First-principles data

Zn4SnMgO6 in Cm by DFT (PBE) (remark: doubtful: the cell and its end members may not have kept one structure) → alloy formation enthalpy from the Cm parent compounds MgZn2O3 and SnZn2O3 26.34 meV per atom